According to r²SCAN, B8CoCr (P21212) has a density ρ of 4.48 g/cm3, a decomposition energy (negative if stable) of 64 meV atom⁻¹, an E_coh of 5.90 eV atom⁻¹ and a Fermi-level density of states of 0.20 per eV per atom.
At the r²SCAN level, La2O11Ti4 (C2/m) shows a density ρ of 5.22 g/cm3, a decomposition energy (negative if stable) of 39 meV atom⁻¹ and an E_coh of 6.90 eV atom⁻¹.
According to GGA-PBE, CsGaSi2S6 (P1) has a density ρ of 2.92 g/cm3, a decomposition energy (negative if stable) of -21 meV atom⁻¹ and an E_coh of 3.94 eV atom⁻¹.
According to r²SCAN, ordered Zr0.5Ti0.5B2 (Cmmm) has a density ρ of 5.17 g/cm3, a decomposition energy (negative if stable) of 256 meV atom⁻¹, an E_coh of 6.69 eV atom⁻¹ and a Fermi-level density of states of 0.11 per eV per atom.
Experiment gives Bi (R-3m) a density of 9.807 g/cm³ (293 K) and a cohesive energy of 2.16 eV per atom. At the r2SCAN+rVV10 level, bismuth (P6/mmm) shows a density ρ of 10.66 g/cm3, an E_coh of 2.45 eV atom⁻¹ and a Fermi-level density of states of 0.547 per eV per atom.
According to r2SCAN+U, CeCsF6Yb (F-43m) has a density ρ of 4.76 g/cm3 and a decomposition energy (negative if stable) of 76 meV atom⁻¹.
At the r2SCAN+D4 level, GaGe2Br7 (P-1) shows a density ρ of 3.93 g/cm3 and a decomposition energy (negative if stable) of 3 meV atom⁻¹.
According to r2SCAN+rVV10, lanthanum monoiodide (P63/mmc) has a density ρ of 6.50 g/cm3, a decomposition energy (negative if stable) of 122 meV atom⁻¹, an E_coh of 4.01 eV atom⁻¹ and a Fermi-level density of states of 0.71 per eV per atom.